{"compound": "Ga3AlNAs3", "space_group": "Pm", "system": "neutral Ga vacancy (site 2 of 3), 32-atom cell", "method": "HSE06", "remark": "doubtful: the moment doesn't fit the electron count, so bands are partly filled on this k-mesh", "calculated HOMO-LUMO energy gap ΔEHL [eV]": 0.000, "net spin magnetization integrated over the cell [μB]": 0.750, "maximum site-projected spin moment [μB]": 0.174}
{"compound": "hexagonal Pd₂AuZn₆", "space_group": "P-62m, #189", "system": "neutral Pd antisite on the Zn site (PdZn) (12-fold site), 27-atom cell", "method": "WC", "density of electronic states g(E) within roughly 0.4 eV on either side of the Fermi level [states/eV per atom]": 0.319}
{"compound": "tetragonal V₂Ir₃Zn", "space_group": "P4/mmm, #123", "system": "Zn-site Al (Al_{Zn}), 1 in 4", "method": "r2SCAN", "unit-cell parameter a [Å]": 2.795, "lattice parameter c [Å]": 10.48, "average distance from the impurity site to the 12 nearest atoms [Å]": 2.698, "relative change in mean atomic volume [%]": -0.183}
{"compound": "cubic ordered SrZr₀.₅Ti₀.₅O₃", "space_group": "Fm-3m, #225", "method": "PBEsol", "D_calc [g cm⁻³]": 5.275, "mean distance to the closest neighbouring atom [Å]": 2.137, "unit-cell parameter a [Å]": 8.024, "mean Sr–neighbor distance (12 nearest neighbors) [Å]": 2.838}